Simulation summary

| Crystal | Symmetry | System | Method | Remark | Result |
|---|---|---|---|---|---|
| one N atom replacing one O atom in amorphous In-Ga-Zn oxide (In:Ga:Zn atomic ratio 3:1:1) | - | at an O site originally bonded to Zn at 1.91 Å, In at 2.02 Å, In at 2.03 Å | DD-PBE0 | a learned potential made the glass; not checked against measurements, and a related check on crystals missed; a single hole may be bound too weakly; one site in one model | E_c − ε(+/0) 0.74 eV; E_c − ε(0/-) 0.89 eV; ε(+/0) − E_v 2.26 eV; ε(0/-) − E_v 2.11 eV |
| β-Si3N4 | P63/m | vacancy–silicon complex (V_{N}–Si_{N}), on the N site with 3 Si neighbours at a mean 1.73 Å and the N site with 3 Si neighbours at a mean 1.74 Å, net spin 0 μB at charge +2 and 1 μB at charge +1, in a metastable form at charge +2 | HISS + one-dimensional multiphonon theory with HSE06 coupling | depends on where the coupling is taken; such values missed their lab check badly, and real capture can be far faster | direct multiphonon hole capture cross-section at room temperature, charge state +1 2.4e-20 cm² |